Computed values

## hexagonal NaAlAsH (P63mc), +1% strain applied along the [11-20] axis
r²SCAN results
⟨ε⊥⟩: -0.265 %

## monoclinic aluminum niobate (C2/m), +1.5% strain applied along the [010] axis
r²SCAN results
⟨ε⊥⟩: -0.380 %

## epsilon-indium monoselenide, +0.5% strain applied along the [11-20] axis
r2SCAN+D3(BJ) results
⟨ε⊥⟩: -0.142 %

## Ba2LaRuO6 (R-3), +2% uniaxial strain along [0001]
HSE results
remark: not the ground state
⟨ε⊥⟩: -0.689 %

## BiSeO (I4/mmm), +1% uniaxial strain along [001]
GGA-PBEsol results
⟨ε⊥⟩: -0.207 %

## trigonal Ga5AlP4As2 (P3m1), -2% strain applied along the [11-20] axis
HSE results
⟨ε⊥⟩: 0.413 %

## rhombohedral HgZn4STe4 (R3m), -0.5% strain applied along the [1-100] axis
r²SCAN results
⟨ε⊥⟩: 0.148 %

## hexagonal Pt2Te (platinum telluride) (P63/mmc), +3% strain applied along the [1-100] axis
r²SCAN results
⟨ε⊥⟩: -1.160 %

## chalcopyrite AgAlS2 (I-42d), -1% uniaxial strain along [001]
r²SCAN results
⟨ε⊥⟩: 0.395 %

## trigonal intermetallic NiCu3Ag2 (P-3m1), +1% strain applied along the [0001] axis
r²SCAN results
⟨ε⊥⟩: -0.286 %

## tetragonal Sr2IrH5 (strontium iridium hydride) (I4mm), +1.2% strain applied along the [001] axis
HSE results
⟨ε⊥⟩: -0.239 %

## AgInGeSe4 (I-4), +1% uniaxial strain along [001]
HSE results
⟨ε⊥⟩: -0.363 %

## trigonal ZnHfN2 (zinc hafnium nitride) (P3m1), +4.5% strain applied along the [0001] axis
r²SCAN results
⟨ε⊥⟩: -0.719 %

## rhombohedral Sn6Si3Ge (R3m), +1% strain applied along the [11-20] axis
r²SCAN results
⟨ε⊥⟩: -0.257 %

## La6IrO12 (R-3), +0.8% uniaxial strain along [0001]
HSE results
⟨ε⊥⟩: -0.230 %

## tetragonal TaCoGe (tantalum cobalt germanide) (P4/nmm), -0.75% strain applied along the [001] axis
r²SCAN results
⟨ε⊥⟩: 0.262 %

## 4H-germanium, -0.8% strain applied along the [11-20] axis
HSE results
⟨ε⊥⟩: 0.139 %

## rhombohedral nickel carbide (R-3c), +1% strain applied along the [11-20] axis
r²SCAN results
⟨ε⊥⟩: -0.376 %

## trigonal SrMg2As2 (strontium magnesium arsenide) (P-3m1), +1.5% strain applied along the [0001] axis
GGA-PBEsol results
⟨ε⊥⟩: -0.286 %

## GdIr2Ga2 (I4/mmm), +1% uniaxial strain along [001]
GGA-PBEsol results
⟨ε⊥⟩: -0.364 %

## hexagonal SnSi3 (tin silicide) (P-6m2), +1% strain applied along the [0001] axis
r²SCAN results
⟨ε⊥⟩: -0.159 %

## tetragonal bismuth oxytelluride (I4/mmm), +1% strain applied along the [001] axis
r²SCAN results
⟨ε⊥⟩: -0.214 %

## rhombohedral KIrS2 (potassium iridium sulfide) (R3m), +1.5% strain applied along the [0001] axis
HSE results
⟨ε⊥⟩: -0.240 %

## rhombohedral Ag2SnGeBr6 (R3), -1.5% strain applied along the [0001] axis
HSE results
⟨ε⊥⟩: 0.291 %

## SrCdBiF (P4/nmm), +2% uniaxial strain along [110]
HSE results
⟨ε⊥⟩: -0.722 %

## rhombohedral Mg3CdTeS3 (R3m), -0.5% strain applied along the [11-20] axis
r²SCAN results
⟨ε⊥⟩: 0.171 %

## rhombohedral In5NP4 (R3m), -3% strain applied along the [0001] axis
r²SCAN results
⟨ε⊥⟩: 0.800 %

## rhombohedral LaScIn2O6 (lanthanum scandium indium oxide) (R-3), -0.8% strain applied along the [11-20] axis
r²SCAN results
⟨ε⊥⟩: 0.243 %

## CoNi3Ga4Ge4 (I-42m), -1.2% uniaxial strain along [110]
r²SCAN results
⟨ε⊥⟩: 0.291 %

## tetragonal Zn4SSe3 (I-42m), +2% strain applied along the [001] axis
r²SCAN results
⟨ε⊥⟩: -0.725 %

## trigonal Hg3SSe2 (P3m1), -0.8% strain applied along the [11-20] axis
r²SCAN results
⟨ε⊥⟩: 0.307 %

## rhombohedral In3GaSe4 (indium gallium selenide) (R3m), -0.8% strain applied along the [11-20] axis
r2SCAN+D3(BJ) results
⟨ε⊥⟩: 0.211 %